a-SiO2 with Si-CH3 species at an areal density of 4.1 nm⁻², etch step (*O)2Si(CH3)2 + HF(g) + NH3(g) → (*O)SiF(CH3)2 + *OH + NH3(g) (HF breaking the Si-O back bond, with NH3 as the proton's relay), Si site with initial bond lengths Si-O 1.64, 1.65 Å and Si-C 1.84, 1.85 Å, breaking the 1.64 Å bond, 1.45 nm² cell
functional: transition-state theory on RPBE//r2SCAN+rVV10
remark: r2SCAN+rVV10 missed its lab check on barriers; may include the release of crowding strain; one patch of a glass that a learned potential made; one site of one small amorphous model
log10 of the rate constant in s⁻¹ for reaction from the adsorbed state at 25 °C: -10.6
log10 of the rate constant in s⁻¹ for reaction from the adsorbed state at 250 °C: -1.4
log10 of the rate constant in s⁻¹ for reaction from the adsorbed state at 600 °C: 3.4